Calculated properties

1. PdAl with an amorphous structure, liquid-quenched: r²SCAN on PBEsol geometries (remark: a learned potential made the glass) approximate palladium share of the summed partial densities of states at the Fermi energy 83 %, approximate aluminum share of the summed partial densities of states at the Fermi energy 17 %
2. HfSi (#62), random distribution of Hf on the Si sublattice, c = 6.2/100 per lattice site, or 12% relative to Si sites only: r²SCAN on PBEsol geometries estimated relative weight of Hf states in the Fermi-level PDOS 92 %, estimated relative weight of Si states in the Fermi-level PDOS 8 %